Calculated properties

* Cu [Fm-3m], silver as a solute on the (111) face, Ag adsorbed against a close-packed step (type B, triangular microfacet), adatom spacing 7.6 Å along the step, unreconstructed vicinal (332) with 11.7 Å terraces: PBEsol height above the unrelaxed step edge 0.03 Å, offset from the unrelaxed step edge towards the lower terrace 2.22 Å, shortest Ag-Cu distance 2.57 Å